Calculated properties

| formula | symmetry | system | functional | remark | electron band mass [m₀] |
|---|---|---|---|---|---|
| Sn₄PdNiRu₂Ta₄ | I-4 | - | PBEsol | - | 0.63 |
| C8H7BrO2 | P-1 | at 4 GPa | GAM | - | 5.97 |
| CuGaSi2O6 | R3 | -1% biaxial strain in the (0001) plane | r2SCAN | - | 0.38 |
| Cs3NbO4 | I-42m | on the lattice of Rb3NbO4 | PBEsol | - | 0.46 |
| Sr6TeS4Se | C2/m | - | r2SCAN | doubtful | 0.41 |
| C34H16 | P21/c | - | HSE06+D3 | - | 1.31 |
| PbZnSSe | R3m | at 1 GPa | rev-vdW-DF2 | - | 0.59 |
| NbVO₅ | P4/nmm | +1.5% uniaxial strain along [100] | r²SCAN+D3(BJ) | doubtful | 1.54 |
| SnSi₄O₉ | C2 | at 1.5 GPa | MGGAC | doubtful | 1.35 |
| AlYGeO₅ | Pbam | +3% biaxial strain in the (010) plane | PBEsol | - | 0.42 |
| V₂Se₃SH₂ | Cm | - | LDA | doubtful | 0.86 |
| yttrium niobate | P-4m2 | - | WC | doubtful | 0.59 |
| ordered Zr₀.₂₅Ti₀.₇₅O₂ | Pm | +2.4% uniaxial strain along [010], other dimensions held | SG4 | doubtful | 2.48 |
| Hf3SiO8 | I-42m | - | r2SCAN | - | 1.46 |
| sodium gallate | R-3m | on the lattice of AgGaO2 | MS2 | - | 0.27 |
| C₁₀H₁₂P₂O₄ | P-1 | at 2 GPa | HSE06+D3 | - | 1.29 |
| C₁₇H₂₂B₁₀ | P-1 | - | r²SCAN+D3(BJ)-ATM | doubtful | 5.99 |
| paraelectric thiourea (CH₄N₂S) | - | +2.4% uniaxial strain along [001], other dimensions held | r2SCAN | - | 1.39 |
| ordered In₀.₂Al₀.₈As₀.₈Sb₀.₂ | R3m | +1% biaxial strain in the (0001) plane | r2SCAN | - | 0.10 |
| SrBa2Te3 | P-3m1 | - | mTASK | - | 0.39 |
| TlPbSbBr6 | P312 | - | SCAN+rVV10 | - | 0.55 |
| ordered CuGa₀.₅Al₀.₅O₂ | P-3m1 | -0.8% biaxial strain in the (0001) plane | r2SCAN | - | 0.56 |
| In₄SiO₈ | C2/m | on the lattice of Y4SiO8 | mBJ | - | 0.34 |
| In6GaP7 | R3 | - | HSE06 | - | 0.09 |
| AgAlSe2O8 | C2/m | at 6 GPa | PBEsol | - | 0.45 |
| MgCdHg2S4 | R3m | - | mBJ | - | 0.20 |
| C2H3N | P21/c | at 6 GPa | LDA | - | 1.09 |
| InBi₂S₄I | C2/m | - | LDA | - | 0.34 |
| KAuS2O8 | P-1 | - | r2SCAN | doubtful | 4.59 |
| Ga₂Mg₂O₅ | P6₃/mmc | - | TASK | - | 0.33 |
| LuScH4F2 | I4/mmm | - | HSE06 | - | 0.80 |
| HgSn₂Pb₂S₅ | Cm | +1.5% biaxial strain in the (001) plane | HSE06 | - | 0.32 |